Computed values

- Cu2 Hg1 S4 Sn1 (space group I-42m), at 2 GPa: HSE06 hybrid DFT onset of strong absorption (10 per μm) 1.877 eV, reflectance at 589 nm 28.53 %, refractive index at 589 nm 3.167, extinction coefficient at 589 nm 0.600, refractive index at 193 nm 2.256, extinction coefficient at 193 nm 1.655
- F14 In2 Sb1 Sc3 (space group Imm2): HSE06 hybrid DFT onset of strong absorption (10 per μm) 5.544 eV, reflectance at 589 nm 6.890 %, refractive index at 589 nm 1.712, extinction coefficient at 589 nm 0.000, refractive index at 193 nm 2.035, extinction coefficient at 193 nm 0.947